Relaxed structures from a DFT study of Si on Ge's site next to Si on Ge's site in GeO2 (P42/mnm)

They can include metastable forms, forms that only their symmetry keeps from distorting, and reference structures, such as a clean host or a free molecule. Many lattices were held, and may come from another functional. Learned potentials proposed many of the starting structures, and made any amorphous part.

A supercell with the defect (46 Ge, 96 O and 2 Si atoms), relaxed in r2SCAN:
144
Lattice="0 8.8233 8.6103 8.8233 0 -8.6103 0 8.8233 -8.6103" pbc="T T T"
O 7.454 7.454 -14.438
Ge 8.813 8.813 -14.396
O 7.957 9.665 -12.944
O 7.474 7.474 -11.504
Ge 4.41 8.827 -11.484
Ge 8.821 8.821 -11.5
O 5.76 10.175 -11.483
O 7.476 11.882 -11.483
O 7.968 5.272 -10.053
Ge 6.618 6.618 -10.061
O 5.272 7.968 -10.053
O 7.968 9.679 -10.053
O 3.553 9.678 -10.043
Ge 6.622 11.027 -10.046
O 5.278 12.392 -10.034
O 7.963 14.099 -10.037
O 7.467 3.076 -8.612
Ge 4.414 4.414 -8.612
Ge 8.822 4.415 -8.612
O 5.764 5.764 -8.616
O 3.076 7.467 -8.612
O 7.475 7.475 -8.616
Ge 4.415 8.822 -8.612
Ge 8.821 8.821 -8.612
O 5.765 10.169 -8.612
O 7.473 11.887 -8.607
Ge 4.424 13.247 -8.601
Ge 8.808 13.25 -8.601
Si 8.816 17.64 -8.599
O 5.803 14.627 -8.529
O 7.491 16.314 -8.532
O 7.998 0.841 -7.257
O 0.841 7.998 -7.257
Ge 6.63 2.197 -7.185
O 5.272 3.554 -7.175
O 3.554 5.272 -7.175
O 7.967 5.273 -7.174
Ge 2.197 6.63 -7.185
Ge 6.618 6.619 -7.174
O 5.273 7.967 -7.173
O 3.554 9.676 -7.179
O 7.967 9.678 -7.17
Ge 2.19 11.013 -7.185
Ge 6.62 11.024 -7.174
O 5.263 12.368 -7.178
O 7.927 14.141 -7.179
Si 6.634 15.458 -7.185
O 5.777 1.337 -5.753
O 1.337 5.777 -5.753
Ge 8.805 13.253 -5.751
O 5.792 14.615 -5.825
O 3.061 3.062 -5.742
O 7.483 3.051 -5.748
Ge 4.414 4.414 -5.744
O 5.763 5.763 -5.734
O 3.051 7.483 -5.748
O 7.474 7.474 -5.729
Ge 4.412 8.824 -5.74
Ge 8.821 8.821 -5.725
O 1.341 10.165 -5.747
O 5.764 10.17 -5.736
O 3.06 11.884 -5.746
O 7.472 11.888 -5.741
Ge 4.423 13.246 -5.749
Ge 2.207 2.207 -4.301
Ge 6.619 2.202 -4.312
O 5.27 3.554 -4.305
O 3.554 5.27 -4.305
O 7.964 5.267 -4.3
Ge 2.202 6.619 -4.312
Ge 6.616 6.616 -4.287
O 0.842 7.957 -4.333
O 5.267 7.964 -4.299
O 3.558 9.682 -4.304
O 7.968 9.678 -4.284
Ge 2.207 11.031 -4.314
Ge 6.623 11.027 -4.301
O 0.858 12.381 -4.304
O 5.28 12.39 -4.312
O 3.567 14.104 -4.312
O 7.96 14.095 -4.311
Ge 6.617 15.44 -4.345
O 5.272 16.783 -4.311
O 3.06 3.059 -2.862
Ge 0.003 4.41 -2.873
Ge 4.415 4.415 -2.866
O 1.352 5.76 -2.873
O 3.059 7.476 -2.873
Ge 4.41 8.823 -2.865
O 1.347 10.17 -2.879
O 5.773 10.165 -2.861
O 3.063 11.886 -2.873
O 7.486 11.87 -2.861
Ge 0 13.234 -2.865
Ge 4.415 13.238 -2.871
O 1.341 14.596 -2.861
O 5.763 14.587 -2.889
O 3.047 16.309 -2.861
O 5.767 5.767 -2.846
O 7.479 7.478 -2.846
Ge 8.821 8.82 -2.828
Ge 2.19 2.19 -1.421
O 0.854 3.553 -1.433
O 3.569 5.278 -1.423
Ge 2.204 6.622 -1.435
Ge 6.635 6.635 -1.389
O 0.855 7.967 -1.443
O 5.276 7.963 -1.426
O 3.556 9.674 -1.43
Ge 2.205 11.029 -1.437
Ge 6.627 11.017 -1.424
O 0.851 12.38 -1.43
O 5.271 12.377 -1.438
O 3.553 14.095 -1.438
Ge 2.194 15.45 -1.424
O 7.981 9.639 -1.343
O 0.816 16.805 -1.343
O 1.305 1.305 -0.001
O 3.051 3.051 0
O 1.346 5.764 -0.002
O 3.064 7.473 0.003
Ge 4.426 8.807 0.009
O 1.348 10.171 0.003
O 5.751 10.176 0.003
O 3.061 11.884 0.003
O 1.353 14.574 0.003
O 0.853 3.554 1.432
O 3.545 5.263 1.432
Ge 2.201 6.62 1.436
O 5.318 7.927 1.431
O 0.855 7.966 1.44
O 3.567 9.663 1.437
Ge 2.205 11.028 1.437
O 0.84 12.39 1.437
Ge 0.001 4.412 2.871
O 1.347 5.764 2.874
O 3.065 7.472 2.869
Ge 4.43 8.805 2.859
O 1.349 10.172 2.873
Ge 2.203 6.623 4.309
O 0.855 7.968 4.326
O 3.562 9.678 4.298
O 0.854 12.385 4.298
O 1.342 10.166 5.75
